DFT results

crystal	space group	experimental value	theory	remark	formation energy [eV/atom]
Co4GeSi3	R3	-	PBEsol	-	-0.6
PtCdS2	P4/mmm	-	PBE	-	-0.2
Eu2Ni9Cu3P7	P-6	-	PBE+U	-	-0.6
ferroelectric LiNbO3	R3c	formation enthalpy = -1365.2 kJ/mol (hexagonal, 298 K)	rSCAN	doubtful: it includes the strain energy of another functional's geometry	-2.9